Formula & Theory & Remark & log10(k1/s⁻¹), forward step, T = 200 °C & log10(k1/s⁻¹), forward step, T = 300 °C & log10(k1/s⁻¹), forward step, T = 400 °C & log₁₀(k_−1/s⁻¹), reverse step, per site with θ = 1 for each reacting adsorbate, T = 300 °C \\
\hline
the reaction Co(Cp)* → Co(cyclo[CCHCHCHCH])* + H* on Co(0001) & harmonic transition-state theory on rev-vdW-DF2 & this method missed its lab check on barriers & 3.6 & 5.3 & 6.4 & 5.6 \\